Si(NHSiH3)2(NH2)-NH2 + N(CH3)4⁺/OH⁻ reaction in water (Si–N cleavage, silicon nitride cluster model), 3 further explicit waters, etchant at 1 mol/L, its parts already together, associative path | PBE0-D3(BJ)/SMD//B3LYP-D4 (remark: this method missed its lab check; the change with temperature is unreliable; ωB97M-V's Si-N barriers are far below those from measured etch rates) | log10 of the reaction rate per bond in 1/s from the Eyring equation at 80 °C with the preassociated etchant complex at 1 M: 3.5
the aqueous cleavage of the In-P bond of In(OH)2(H2O)-PH2 (a cluster model of InP) by water, no further explicit waters, etchant at 1 mol/L, hydrolysis | ωB97M-V/C-PCM//B3LYP-D4 (remark: this method missed its lab check; the change with temperature is unreliable; the metal has fewer neighbors than in many solids, so may react far more easily than its film; the metal may hold too few waters; ωB97M-V's barriers on metals are below measured ones) | per-bond log10 TST rate (rate in s⁻¹) in water alone at T = 80 °C: -3.6 | per-bond log10 TST rate (rate in s⁻¹) in water alone at T = 160 °C: -1.5
the aqueous oxidation of the Si-H bond of SiH(SiH3)F-H (a cluster model of silicon) by HO2⁻, 3 further explicit waters, etchant at 1 mol/L, multistep oxidation | PBE0-D3(BJ)/SMD//B3LYP-D4 (remark: this method missed its lab check; the change with temperature is unreliable) | decadic logarithm of the Eyring–Polanyi rate per bond in s⁻¹ at 80 °C with etchant at 1 mol dm⁻³: 5.5
aqueous oxidation of the Ge-Ge bond of Ge(OGeH3)3-GeH3 (a cluster model of germanium under its native oxide) by HO2⁻, 3 further explicit waters, etchant at 1 mol/L, multistep oxidation | ωB97M-V/C-PCM//B3LYP-D4 (remark: this method missed its lab check; the change with temperature is unreliable; probably too high, as this functional overestimates saddles with a long O-O bond; ωB97M-V's barriers for Ge and SiGe are far above those from measured etch rates) | decadic logarithm of the Eyring–Polanyi rate per bond in s⁻¹ at 80 °C with etchant at 1 mol dm⁻³: 1.5
reaction of HF(aq) with the low-k SiOCH model cluster Si(CH3)(OH)2-OSiH3 that cleaves the Si–O bond, 1 further explicit water, etchant at 1 mol/L, associative path | r2SCAN-D4/SMD//B3LYP-D4 (remark: this method missed its lab check; the change with temperature is unreliable) | decadic logarithm of the Eyring–Polanyi rate per bond in s⁻¹ at 80 °C with etchant at 1 mol dm⁻³: 0.0